[MACE-MPA-0 (machine-learned potential)] Pb4SSeTe2 (No. 10): isotropic shear modulus μ (Hill approximation) = 21.54 GPa, VRH-averaged elastic modulus E = 55.11 GPa
[PW91] Se3W (No. 221) (remark: doubtful: it includes the strain energy of another functional's geometry): heat of formation = 0.20 eV/atom
[HSE03] MgZnO2 (P3m1), +2% uniaxial strain along [0001]: calculated energy gap = 3.01 eV [expt.: Mg0.5Zn0.5O (alloy): band gap 4.5 eV (film, metastable solid solution)]
[PBE] BiO2Se2Ta (No. 65): volume = 20.5 A^3/atom
[PET-OMAD-S (machine-learned potential)] GeHf2O8Si (No. 47): minimum optical phonon frequency ω_min at the Γ point (imaginary modes negative) = 28.85 cm^-1
[optB88-vdW] SiGe (R-3m): incompressibility = 71 GPa
[r²SCAN+rVV10] SSe3W2 (No. 8), (100) plane strained biaxially by +3% (remark: doubtful): electron effective mass m* = 0.44 m_0
[PET-OMAD-S (machine-learned potential)] Al3In2N7Sc2 (No. 8): heat of formation = -1.00 eV/atom
[AM05] Zn3In (I4/mmm): calculated energy gap = 0.00 eV
[PBE] GaAlP2 (R3m): length of lattice vector a = 3.893 Å, c lattice constant = 19.07 Å, crystallographic density Dx = 3.157 g/cc, average nearest-neighbor distance = 2.382 Å, minimum first-shell distance around Al = 2.381 Å, longest center-to-vertex distance in the Al coordination polyhedron = 2.382 Å
[PET-OMat-S+D3(BJ) (machine-learned potential)] portlandite (CaH2O2), (0001) plane strained biaxially by +1.5%: strain energy = 1.917 meV atom⁻¹, ⟨σ∥⟩ (tension positive) = 1.927 GPa
[PBEsol] C3K2La2O12Si (No. 6), (001) plane strained biaxially by +1.5%: longest center-to-vertex distance in the C coordination polyhedron = 1.309 Å, lattice strain Δd/d0 of the (001) planes = -1.995 %